Calculated properties

r2SCAN meta-GGA predicts that a Ga atom (bonded to 4 O at 1.80 to 1.86 Å) in non-crystalline Ga-Zn oxide of metal composition Ga:Zn = 1:5 (quenched sample no. 1, free of defects) (remark: such values missed their lab check; a learned potential made the glass) has a ⁷¹Ga quadrupolar coupling constant C_Q of 17.9 MHz and an electric field gradient asymmetry parameter of 0.54. HSE06 hybrid DFT predicts that an O atom (bonded to 4 Hf at 2.07 to 2.53 Å; 5.2 Å into the amorphous HfO2 from the interface) in a stack of In-terminated InAs(001)/HfO2 heterostructure (remark: one small model of the interface) has a ground-state IAO charge of O of -0.79 e. LAK on r2SCAN geometries predicts that a Zn atom (bonded to 3 O; to 4 O without the defect; 2.94 Å from the defect) at interstitial H (charge +1; as a hydroxyl; nearest metals Ga at 2.4 Å, In at 2.7 Å, Zn at 2.9 Å, In at 2.9 Å and Zn at 3.2 Å) in reduced-density amorphous InGaZnO4 (ρ = 4.75 g cm⁻³) (remark: such values missed their lab check; a learned potential made the glass) has a ⁶⁷Zn quadrupole coupling constant (C_Q) of 49.3 MHz. r2SCAN+rVV10 gives Ce-doped monoclinic HfO2 (P21/c, 12.5% of cation sites) with the dopants successively filling adjacent cation planes perpendicular to the a axis of the polar phase (variable-cell relaxation to zero stress, Hf28Ce4O64 supercell) a direction-averaged clamped-strain static permittivity of 19.1, an ε_min^S (static, smallest principal value) of 15.9, an intermediate principal low-frequency dielectric constant at constant strain, ionic plus electronic of 19.8 and an ε_max^S (static, largest principal value) of 21.7. optB88-vdW//rev-vdW-DF2 gives the reaction Rh(acac)(cod)* → Rh(cod)* + acac* on Rh(111) precovered with 1.3 acac per nm² (1.57 nm² cell, acac: acetylacetonate, cod: 1,5-cyclooctadiene) (remark: the same calculation in rev-vdW-DF2 missed its lab check on clean surfaces' barriers; the clean surface's value is doubtful) a transition-state destabilization relative to the clean surface, both energies referenced to the gas (positive = less stable) of 0.24 eV. CCSD(T)//ωB97X-D3(BJ) gives the gas-phase dissociative ionization e⁻ + BCl(NEt2) → B(NEt2) + Cl⁺ + 2 e⁻ (remark: not checked against measurements) a thermochemical reaction threshold ΔE(0 K) of 16.55 eV. r2SCAN+rVV10//rev-vdW-DF2 gives the dissociation step *CH2OH → *CH2 + *OH on the (111) facet of Mo (remark: not checked against measurements) a reaction energy with each species adsorbed separately of -1.36 eV. B2GP-PLYP-D3(BJ)//ωB97X-D3(BJ) gives dissociative electron attachment to gas-phase CBr2I yielding I⁻ and CBr2 (remark: not checked against measurements) a thermochemical reaction threshold ΔE(0 K) of -1.10 eV. r2SCAN+rVV10 gives a van der Waals heterostructure of monolayer SnSe2 on polar monolayer In2S3 (α-In2Se3 structure) (SnSe2 (1×1) on the four-coordinate face of the polar monolayer (1×1), the latter strained to match and polarized toward the interface) (remark: not checked against measurements) a valence band offset (SnSe2 VBM minus polar-layer VBM) of -0.641 eV, a SnSe2 VB edge position relative to E_vac below the polar layer of -7.979 eV and a SnSe2 CBM referenced to the vacuum level on the polar-layer side of -6.859 eV. r2SCAN+rVV10 gives polar orthorhombic (Pca21) Hf0.5Zr0.5O2 with Cd on 3.12% of the cation sites and compensating vacancies on 1.56% of the O sites (stress-free, one quasi-random Zr16Hf15CdO63 cell, single domain, axis 1 the long one and 3 along the polarization as counted from fluorite) (remark: not checked against measurements) an e33 piezoelectric coefficient of -1.34 C/m2, an e31 piezoelectric coefficient of -1.34 C/m2, an e32 piezoelectric coefficient of -1.60 C/m2, an e15 piezoelectric coefficient of -0.17 C/m2 and an e24 piezoelectric coefficient of 0.65 C/m2. r2SCAN+rVV10 predicts that an unsupported 6-cation-layer slab model of the brookite TiO2 (001) surface (atomic oxygen chemisorbed as peroxide, 2 per side in each 50 Å² surface cell, axes of the 9.2 × 5.4 × 5.1 Å cell) (remark: not checked against measurements) has a vertical distance from cation layer 1 to cation layer 2, counted from the face where the vacuum level is higher of 2.582 Å, a vertical distance from cation layer 2 to cation layer 3, counted from the face where the vacuum level is higher of 2.558 Å, a vertical distance from cation layer 3 to cation layer 4, counted from the face where the vacuum level is higher of 2.563 Å, a vertical distance from cation layer 4 to cation layer 5, counted from the face where the vacuum level is higher of 2.554 Å and a vertical distance from cation layer 5 to cation layer 6, counted from the face where the vacuum level is higher of 2.591 Å. r2SCAN ΔSCF on r2SCAN+rVV10 geometries gives a surface Ni atom (bonded to 4 Si, and to Al of the adsorbate; 0.1 Å below the adsorbate-free surface's top heavy atom) beside reacted AlMe2(OiPr) (split into C4H10AlO (on Ni and Si) and CH3 (on Si)) on bare NiSi (010) substrate (Pnma axes, b < a, c) (areal coverage of 0.44 per square nanometer) (remark: its lab check passed, but had no case like this; the thin slab distorts; the surface is metastable, as it has a lower form; other products may be lower) an EB(Ni 2p3/2) − EB(substrate Ni 2p3/2) of -0.47 eV, a Ni 2p3/2 BE shift from the substrate line (initial-state part only) of -0.62 eV and a final-state component of the Ni 2p3/2 CLS (referenced to the substrate line) of 0.15 eV. optB88-vdW//rev-vdW-DF2 predicts that AlCl2* dissociation to AlCl* + Cl* at the (0001) surface of cobalt (remark: this method puts whole depositions too far uphill) has a reaction energy with each species adsorbed separately of -0.24 eV. ωB97X-D3(BJ) gives gaseous ReO3H (name: hydridotrioxorhenium) a vibrational zero-point energy of 0.482 eV, a harmonic wavenumber of the lowest-frequency vibration of 249 1/cm and a largest harmonic wavenumber of 2186 1/cm. CCSD(T)//ωB97X-D3(BJ) predicts that the gas-phase dissociative ionization e⁻ + ZnMe(iPr) → ZnMe + iPr⁺ + 2 e⁻ (remark: not checked against measurements) has a thermochemical reaction threshold ΔE(0 K) of 10.26 eV. PBEsol on HSE06 geometries gives Ti in an interstitial position (Ti_{i}) in GaN (gallium mononitride) (charge +3, spin 1/2, about Cs symmetry, nucleus: Ga with 4 N at 1.83 to 2.21 Å, 1 Ti at 2.46 Å and 3 Ga at 2.63 to 2.72 Å, 2.46 Å from the atom with the most spin) (remark: the isotropic part lacks core polarization) an isotropic hyperfine parameter a(⁶⁹Ga) of 57.1 MHz and an axial hyperfine coupling constant b of ⁶⁹Ga (with A∥ = a + 2b) of 17.9 MHz. PBEsol + Landauer transport predicts that the Σ39 (752)[-111] symmetric tilt grain boundary in CsCl-type NiAl (remark: the same calculation in r2SCAN missed its lab check on pure metals' clean boundaries) has a specific resistance of 0.774 fΩ m², a mean electron reflection probability of 44.8 % and a specific Landauer conductance (per unit area) of 0.5787 ×10¹⁵ S/m². DFT (PBEsol) predicts that a cluster of 4 Au atoms on the clean W termination of WC(0001) (no reaction with the surface) (remark: the same calculation in r2SCAN+rVV10 missed its lab check; a larger cell may hold a lower, longer shape) has an energy of the heaped or upright form less the flat-lying form of 0.71 eV. B2GP-PLYP-D3(BJ)//ωB97X-D3(BJ) predicts that the gas-phase dissociative electron attachment e⁻ + dmbd → CH3C(CH2)C(CH)CH3⁻ + H (parent molecule: 2,3-dimethyl-1,3-butadiene) (remark: not checked against measurements) has a thermochemical reaction threshold ΔE(0 K) of 3.71 eV. DFT-LDA predicts that Pca2₁ HfO2 with Al on 12.5% and Nb on 12.5% of the cation sites (σ = 0, Hf24Al4Nb4O64 SQS (one configuration), homogeneous P reversal through P4_2/nmc) (remark: not checked against measurements; the tetragonal structure is distorted) has an activation barrier for ferroelectric switching of 33.2 meV per formula unit, an energy of the polarization-reversed state with respect to the starting state, for a fixed dopant arrangement of -8.4 meV per formula unit and a spontaneous polarisation along c, taken as half the switched charge of 48.4 μC cm⁻². r2SCAN meta-GGA gives an O atom (bonded to 2 In and 1 Ga; to 3 In and 1 Ga without the defect; 1.81 Å from the defect) at interstitial H (charge +1; as a hydroxyl; nearest metals Ga at 2.4 Å, In at 2.4 Å, Ga at 2.6 Å, Ga at 2.6 Å and In at 2.8 Å) in non-crystalline In-Ga oxide of metal composition In:Ga = 2:1 (remark: such values missed their lab check; a learned potential made the glass; includes a lasting rearrangement of the glass) a ¹⁷O quadrupole coupling C_Q (eQV_zz/h) of -3.21 MHz and an electric field gradient asymmetry parameter of 0.55. transition-state theory on HSE06-D3(BJ)//r2SCAN+rVV10 gives the reaction SiH4(g) → SiH3* + H* (dissociative adsorption; SiH3 goes to the P atom and H to the In atom) at the two atoms of one dimer (bare In and bare P) on bare InP(001)(2×4) mixed-dimer surface (in-plane supercell area 2.77 nm²) (remark: r2SCAN+rVV10 missed its lab check on barriers) a common logarithm of the barrier-crossing frequency per free site, in s⁻¹, from the gas at 1 Torr and 400 °C of -0.8, a common logarithm of the barrier-crossing frequency per free site, in s⁻¹, from the gas at 1 Torr and 550 °C of -0.1, a common logarithm of the barrier-crossing frequency per free site, in s⁻¹, from the gas at 1 Torr and 700 °C of 0.4, a log10 of the rate constant in s⁻¹ from the adsorbed state at 400 °C of 6.4 and a log10 of the rate constant in s⁻¹ from the adsorbed state at 550 °C of 7.4. HSE06 on r2SCAN geometries gives an O atom (neighbours Zn at 2.09 Å (which has 4 O), Ga at 2.12 Å (4 O), In at 2.16 Å (5 O), Zn at 2.32 Å (5 O); 2.39 Å from the defect) at an O vacancy (charge +1; the missing O was bonded to 2 Ga and 1 Zn; nearest metals Ga at 1.5 Å, Ga at 1.6 Å, Zn at 3.0 Å, Zn at 3.1 Å and Zn at 3.5 Å) in amorphous phase of In-Ga-Zn-O with 1:3:6 cation stoichiometry (remark: a learned potential made the glass; this form is never the stable one in HSE06) a s-channel spin population in the atom's projector augmented-wave sphere of 0.012 electrons and a p component of the local spin magnetization in the PAW sphere of 0.080 electrons. HSE06 hybrid DFT gives a N-on-O substitution (NO) in ZnO (zinc monoxide) (charge +2, spin 1/2, about Cs symmetry, nucleus: O with 1 N at 1.36 Å and 1 Zn at 2.00 Å, 1.36 Å from the atom with the most spin) (remark: this charge is never the stable one) a principal component of A(¹⁷O) with the smallest absolute value of 23.8 MHz, a principal component of A(¹⁷O) with the second-largest magnitude of 26.8 MHz, a ¹⁷O principal hyperfine coupling constant (largest in magnitude) of -158 MHz and a core correction A1c to the ¹⁷O Fermi-contact hyperfine coupling of 51.1 MHz. optB88-vdW//rev-vdW-DF2 predicts that the dissociation of adsorbed Mo(CO)6 into adsorbed Mo(CO)5 and CO on the Si-terminated (112) surface of tetragonal MoSi2 (remark: the same calculation in rev-vdW-DF2 missed its lab check) has an activation energy from the adsorbed reactant of 0.71 eV and an apparent activation energy relative to the gas-phase reactant of 0.07 eV. binary-encounter-Bethe (BEB) theory on Hartree-Fock orbitals with an ωB97M-V threshold predicts that gaseous Zn(nPr) (name: propylzinc) (remark: not checked against measurements) has a maximum total electron ionization cross section σ_max of 11.5 Å² and an incident electron energy at maximum ionization cross section of 72 eV. r2SCAN meta-GGA gives the Σ3 (441)/(225)[1-10] asymmetric tilt grain boundary of CsCl-structured RhAl a smallest distance between two Al atoms of 2.39 Å, a shortest Al–Rh interatomic distance of 2.37 Å and a smallest distance between two Rh atoms of 2.84 Å. r2SCAN on r2SCAN+rVV10 geometries predicts that a C atom (bonded to 3 H and C) of intact adsorbed acetic acid on clean (100) surface of MgO (areal coverage of 0.71 per square nanometer) (remark: at best metastable, as a reacted form is lower) has a ground-state Bader charge of C of -0.07 e, a Bader charge on C in the core-hole state, including the charge of the hole of -1.13 e and a Bader electrons gained by the adsorbate upon core-hole creation (overestimates the charge transfer) of 0.12. transition-state theory on ωB97M(2)//PBE0-D3(BJ) with Lindemann falloff predicts that the gas-phase reaction Al(CH3)2F → Al(CH2)F + CH4 (remark: the same calculation in ωB97M-V missed its lab check on main-group rates) has a log10 of the pressure-dependent rate constant in s⁻¹ at 300 °C and 100 Pa of N2 of -18.9. HSE06 hybrid DFT gives Cl on C's site in 4H-SiC in P63mc (on the hexagonal site of C, net spin 1 μB at charge +2 and 0 μB at charge +1) (remark: the spin is unsure; such values missed their lab check) a free-to-bound emission linewidth at 0 K (electron capture in charge state +2) of 0.30 eV and a photoluminescence linewidth at 0 K for recombination of a valence-band hole with the defect in charge state +1 of 0.46 eV. r2SCAN ΔSCF on HSE06 geometries predicts that a Ga atom (bonded to 4 O at 1.79 to 1.95 Å; 6.1 Å from the defect's centre; 1.1 Å into the amorphous In3GaZn2O8 from the interface) at an O vacancy with added H (charge +3; 0.3 Å into the amorphous HfO2 from the interface) in a stack of HfO2 on In3GaZn2O8 (both amorphous) (remark: atoms' shifts narrowly missed their lab check; one small model of the interface; includes a wider rearrangement of the stack; atoms move off their sites; the passivant doesn't stay bonded at the defect) has a core-level shift (CLS) of Ga 2p from its mean binding energy inside the pristine (defect-free) amorphous In3GaZn2O8 of 0.53 eV. r2SCAN meta-GGA gives Zr2Ni3Si4 in Cmce (r2SCAN structure, axes a < c < b) an areal ballistic conductance for transport normal to the (001) plane of 0.377 ×10¹⁵ S/m², an areal ballistic conductance for transport normal to the (100) plane of 0.437 ×10¹⁵ S/m², an areal ballistic conductance for transport normal to the (010) plane of 0.244 ×10¹⁵ S/m², an areal ballistic conductance for transport normal to the (110) plane of 0.427 ×10¹⁵ S/m², an areal ballistic conductance for transport normal to the (101) plane of 0.417 ×10¹⁵ S/m² and an areal ballistic conductance for transport normal to the (011) plane of 0.359 ×10¹⁵ S/m².